Simulation summary

Crystal	Symmetry	Case	Theory	Result	measured
KB4N4Cl	P3m1	-	r²SCAN	density ρ 1.85 g/cm³; E_hull (compound itself excluded from the hull) 56 meV/atom; cohesive energy per atom 6.10 eV/atom	-
LuInS2	R-3m	-	r²SCAN	E_f -1.58 eV/atom	-
monoclinic TiNbS6 (titanium niobium sulfide)	No. 6	element: Ti	r2SCAN+U+V	average linear-response Hubbard U (r2SCAN) 5.25 eV; mean linear-response V (metal–ligand, r2SCAN) 0.33 eV	-
monoclinic CaPO3F	No. 9	-	r²SCAN	E_f -3.04 eV/atom	-
cubic intermetallic Y2CuAl	No. 225	-	r²SCAN	net magnetization 0.00 μB per atom	-
α-MnS	No. 225	-	HSE06	calculated minimum vertical gap between the valence and conduction bands 3.53 eV; density ρ 4.10 g/cm³	density = 4 g/cm³
FeRhIr4	P4/mmm	-	r²SCAN	net magnetization 0.00 μB per atom	-
orthorhombic BC6N	No. 17	-	r2SCAN+D4	conduction-band effective mass 0.54 m_e	-